Computed values

| Crystal | Space group | System | measured | Functional | Calculated smallest direct gap [eV] |
|---|---|---|---|---|---|
| monoclinic Ga$_{2}$Li$_{2}$S$_{3}$Se | C2 | [001]–[010] shear strain: +2.25% | - | HSE06 | 3.909 |
| 4H-SnS$_{2}$ | - | under 4 GPa pressure | SnS2 (CdI2 type, P-3m1) at ambient pressure: smallest direct gap 2.88 eV (single crystal, forbidden direct transitions, optical absorption) | DD-RSH-CAM | 2.392 |
| Rb2K2SeS | Pmn21 | +1% biaxial strain in the (010) plane | - | CAM-B3LYP | 5.679 |
| triclinic Mg$_{6}$SO$_{3}$Se$_{2}$ | P1 | - | - | LDA | 1.625 |